First-principles data

Compound; Case; Method; Remark; Result
Mn-doped 2H-WSe2 (P63/mmc) with 4.17% of W sites substituted (6.7×10²⁰ cm⁻³); bulk layered crystal, periodic array of neutral dopants, at the undoped r2SCAN+rVV10 lattice, site symmetry mm2, no spin-orbit coupling; TASK on r2SCAN+rVV10 geometries; "not checked against measurements; another form is close in energy, and other methods may prefer it"; "energy of the conduction valley at 0.25 of the way from K to H relative to the band edge in the undoped host 0.097 eV; doping-induced change in the separation from the CB minimum of the conduction valley at 0.25 of the way from K to H -0.003 eV; Ev − Ev,K (undoped host) 0.222 eV"
Tc-doped 2H-WSe2 (P63/mmc) with 4.17% of W sites substituted (6.7×10²⁰ cm⁻³); bulk layered crystal, periodic array of neutral dopants, at the undoped r2SCAN+rVV10 lattice, site symmetry mm2, no spin-orbit coupling; r2SCAN on r2SCAN+rVV10 geometries; "not checked against measurements; another form is close in energy, and other methods may prefer it"; "energy of the conduction valley at 0.25 of the way from K to H relative to the band edge in the undoped host 0.255 eV; doping-induced change in the separation from the CB minimum of the conduction valley at 0.25 of the way from K to H 0.018 eV; Ev − Ev,K (undoped host) 0.224 eV; Δ depth of the K valence valley below the valence band edge, doped vs. undoped -0.013 eV"